Computed values

compound & symmetry & functional & cell volume per atom [A^3/atom] \\
\hline
ZrWO$_{5}$ & Pm & MACE-MPA-0 (machine-learned potential) & 14.5 \\
MgZnGe$_{2}$O$_{6}$ & R3 & PBEsol & 9.9 \\